Simulation summary

Calculations on Cu3Si (I4/mmm) with MS-B86bl yield a density of states within about 0.2 eV of the Fermi level of 0.241 states/eV per atom and a mean Fermi velocity of 8.989 10⁵ m/s.